Simulation summary

TiWSi [Pnma], (001) surface, 8.0 Å film / TM (remark: doubtful: it includes the strain energy of another functional's geometry) / surface formation energy 2.9 J m-2
AgInSn2 [P4/mmm], (110) surface, 4.7 Å film / r2SCAN+SOC / surface formation energy 0.4 J m-2
(010)-oriented Mg2GeO4 surface [Pbam, #55], 18.0 Å film / MACE-MPA-0+D3(BJ) (machine-learned potential) / surface formation energy 1.6 J m-2
(10-10)-oriented intermetallic TaWCo4 surface [P63mc, #186], 12.1 Å film / EAM (force field) / surface formation energy 2.5 J m-2